r2SCAN gives GaAg2Ba2 (C2/m, no. 12) a shear modulus of 10.4 GPa, an E of 27.7 GPa, a Poisson's ratio σ of 0.34, a crystal density of 5.73 g/cm3, an incompressibility K of 27.6 GPa and an elastic anisotropy (universal index) of 0.19. HSE06 predicts that Mg2LaH7 (P41212, no. 92) has a computed smallest direct gap of 3.75 eV and a computed E_g^SOC of 3.41 eV. r²SCAN with spin–orbit coupling gives Rb3Hg2Cl2F5 (I4/mmm) a spin splitting ΔE_VB of 0.00 meV, a valence-band spin-splitting coefficient α of 0.00 eV Å, a conduction-electron spin splitting of 0.00 meV and a conduction-band spin-splitting coefficient α of 0.00 eV Å. r²SCAN+U gives AgCdMnCl6 (P-31c) an EFG tensor eigenvalue V_zz for Ag of -1.39 ×10²¹ V/m², a quadrupole asymmetry parameter for silver of 0.00, an EFG tensor eigenvalue V_zz for Cd of 1.81 ×10²¹ V/m², a quadrupole asymmetry parameter for cadmium of 0.00, an EFG tensor eigenvalue V_zz for Mn of -0.14 ×10²¹ V/m² and a quadrupole asymmetry parameter for manganese of 0.00.